[PBEsol+DMFT] ordered TiS₀.₅Se₀.₅Te (P3m1): maximum long-time d-shell magnetic moment in the paramagnetic phase = 0.120 Bohr magnetons, largest instantaneous d-electron local moment = 1.514 Bohr magnetons, quasiparticle mass enhancement = 1.169
[r²SCAN] Ca₃NF₃ (P2₁/m): lowest optical phonon frequency at Γ (imaginary shown as negative) = 82.72 cm^-1
[MACE-MPA-0 (machine-learned potential)] Co₃FeCe₂P₄ (C222): formation energy per atom = -1.01 eV/atom
[AM05] CsCuSe (Cmcm) (remark: doubtful: it relaxed to a cell whose proportions differ from the given one's by over 8%): lowest optical phonon frequency at Γ (imaginary shown as negative) = 25.49 cm^-1
[HISS] GaNbHf₂ (P4/mmm): DOS near EF (about ±0.2 eV) = 0.723 states/eV per atom, mean Fermi speed = 4.636 10⁵ m/s
[PET-OMAD-S+D3(BJ) (machine-learned potential)] ordered Zn₀.₄Cd₀.₆S₀.₂Se₀.₈ (Imm2): lowest optical phonon frequency at Γ (imaginary shown as negative) = 33.89 cm^-1
[B3LYP+SOC] Ba3Al2MoO9 (P-3m1), at 6 GPa: calculated band gap = 3.41 eV
[vdW-DF-cx] ordered Mg₀.₆Cd₀.₂Hg₀.₂Se₀.₂Te₀.₈ (Cm): formation energy per atom = -0.64 eV/atom
[BEEF-vdW] In₃MgSr₂ (Cm): DOS near EF (about ±0.4 eV) = 0.454 states/eV per atom
[GGA-PBEsol] β1-Cu3Al (Fm-3m), +1% biaxial strain in the (111) plane (remark: without LO-TO splitting): highest-frequency Γ mode without LO–TO splitting = 301 cm^-1
[PET-OMat-S (machine-learned potential)] Sr2LaCu (P4mm): formation energy per atom = 0.02 eV/atom
[LDA] CuRh₂Mo (I4/mmm): formation energy per atom = -0.13 eV/atom
[LAK] Li2ZnF4 (I4/mmm) (remark: doubtful: it includes the strain energy of another functional's geometry): formation energy per atom = -2.83 eV/atom
[PET-OMat-S (machine-learned potential)] Ga₂AlAg₃Au₃Y₃ (Imm2) (remark: doubtful: the cell and its end members may not have kept one structure): mixing enthalpy with respect to F4̄3m YAuAgAl and F4̄3m YAuAgGa = -6.332 meV atom⁻¹
[r2SCAN+rVV10] Sr2AlO3H (I4mm): formation energy per atom = -2.72 eV/atom
[HSE] InY₃N (Pm3̄m), +2.25% biaxial (001) strain at constant perpendicular cell length: lowest optical phonon frequency at Γ (imaginary shown as negative) = 103.5 cm^-1
[optPBE-vdW] Sn₃TiS₃Se₅ (P3m1), uniaxially strained by +0.8% along [11̄00] (remark: doubtful: the cells may differ in a second way, such as a distortion that only some of them made, so their differences needn't come from the stated change): calculated band gap = 0.35 eV
[MS1] Ba₄GeS₅ (I4) (remark: doubtful: the cell isn't fully relaxed): calculated smallest valence-to-conduction band gap at the same k-point = 2.806 eV
[EV93] Na₃TeF (Pm3̄m), uniaxially strained by +2.4% along [111]: mean clamped-ion dielectric constant = 3.856, directionally averaged long-wavelength refractive index = 1.964, optical birefringence (extraordinary minus ordinary) = 0.019
[r2SCAN+D3(BJ)] Bi₂Cu₂O₂SSe (P4mm), uniaxially strained by -2.4% along [001]: atomic volume = 16.2 Å³ per atom
[vdW-DF3-opt2] SnNi₂Sb (P6̄m2), +2.4% equibiaxial strain in (0001): atomic volume = 17.4 Å³ per atom
[SG4] MoWTaAg (Cmm2): DOS near EF (about ±0.2 eV) = 0.773 states/eV per atom, mean Fermi speed = 4.544 10⁵ m/s, unscreened plasma energy averaged over polarisation directions = 6.064 eV, orientation-averaged ρλ product = 7.937 10⁻¹⁶ Ω m²
[LDA] MgZnO2 (R3m), +2% biaxial strain in the (0001) plane, other dimensions held: CBM effective mass = 0.24 m₀
[GGA-PBEsol] ordered BaAgAs₀.₅Sb₀.₅ (P6̄m2): atomic volume = 28.6 Å³ per atom